Compound	Space group	Method	Specific surface energy [J/m²]
TiSrN2(001) slab	P4/nmm, tetragonal	r2SCAN meta-GGA	0.75
HfSbTe(010) slab	Immm, orthorhombic	r²SCAN+rVV10	0.72
Ti2CaO4(131) slab	Cmcm, orthorhombic	DFT (PBEsol)	1.20
Ti3HgN2(10-11) slab	P63/mmc, hexagonal	r2SCAN meta-GGA	1.79